Simulation summary

compound	system	functional	remark	BE(Pd 3d5/2) relative to the Fermi edge with single-line experimental calibration [eV]	ΔBE(Pd 3d5/2) vs. the substrate peak [eV]
uncovered (111) face of palladium	surface Pd atom (bonded to 9 Pd, and to C of the adsorbate; 0.1 Å above the adsorbate-free surface's top heavy atom) beside reacted MgCp2 (split into C5H5Mg (on Pd) and C5H5 (on Pd)), surface concentration Γ = 0.95 nm⁻²	RPBE ΔSCF on r²SCAN+rVV10 geometries	its lab check passed, but had no case like this; other products may be lower	335.63	0.54